Calculated properties

1. CuCa4 (space group Pm-3m, cubic), neutral native calcium interstitial (Ca_i), 40 atoms/cell: r²SCAN max. displacement of host atoms 2.870 Å
2. Y2MgS4 (space group Cmc21, orthorhombic), neutral native sulfur interstitial (S_i), 42 atoms/cell: r²SCAN max. displacement of host atoms 0.575 Å
3. GaCoLa3S7 (space group P63, hexagonal), neutral vacant sulfur site (Va_S) (site 3 of 3), 24 atoms/cell: HSE max. displacement of host atoms 0.511 Å
4. RuThSi3 (space group I4mm, tetragonal), neutral hydrogen interstitial (H_i), 25 atoms/cell: r²SCAN max. displacement of host atoms 0.119 Å
5. HfNiGe2 (space group P4/nmm), neutral Ge interstitial, 32-atom cell: r²SCAN max. displacement of host atoms 0.586 Å
6. RuFr2F6 (space group P-3m1, trigonal), neutral native ruthenium interstitial (Ru_i), 27 atoms/cell: r²SCAN max. displacement of host atoms 0.737 Å
7. In3AgY3Ge2 (space group P31m, trigonal), neutral native silver interstitial (Ag_i), 27 atoms/cell: r²SCAN max. displacement of host atoms 0.468 Å
8. Pt8Y2P (space group Cm, monoclinic), neutral vacant platinum site (Va_Pt) (site 4 of 5), 33 atoms/cell: r²SCAN max. displacement of host atoms 0.233 Å
9. Cu6InO8Cl (space group Fm-3m), neutral H interstitial, 32-atom cell: r²SCAN max. displacement of host atoms 0.224 Å
10. Al5InAs5Sb (space group Cm, monoclinic), neutral native indium interstitial (In_i), 36 atoms/cell: r²SCAN max. displacement of host atoms 0.121 Å
11. Al6AuBa (space group P4/mmm, tetragonal), neutral native aluminum interstitial (Al_i), 32 atoms/cell: r²SCAN max. displacement of host atoms 0.114 Å
12. RbTe (space group Pbam, orthorhombic), neutral native tellurium interstitial (Te_i), 32 atoms/cell: GGA-PBEsol max. displacement of host atoms 2.658 Å